Computed values

At the RPBE + transition-state theory with r2SCAN vibrations level, the W vacancy on the Si/W-terminated (103) surface of C11b WSi2 (ideal bulk-truncated surface) (remark: the same calculation in r2SCAN missed its lab check on pure metals' adatoms; a lower path may exist; may not be converged with the cell's size; uses lower magnetic states in which it wasn't relaxed; this ideal face wouldn't be stable in equilibrium) shows a log10 of the defect's own diffusion coefficient in cm²/s at 300 °C (along [010]) of -26.4.